Simulation summary

| Compound | Symmetry | Case | Functional | Remark | Isotropic hyperfine coupling constant of ¹⁷⁷Hf [MHz] | Dipolar ¹⁷⁷Hf hyperfine coupling constant T (A∥ = a_iso + 2T) [MHz] |
|---|---|---|---|---|---|---|
| hafnium oxide | Pca21 | complex of Al incorporated on the Hf sublattice and Y incorporated on the Hf sublattice, charge -1, spin 1/2, about C1 symmetry, nucleus: Hf with 7 O at 2.06 to 2.22 Å, 3.58 Å from the atom with the most spin | DD-PBE0 on HSE06 geometries | this charge is never the stable one; the electron may be partly the host's own; the isotropic part lacks core polarization | -8.76 | 0.26 |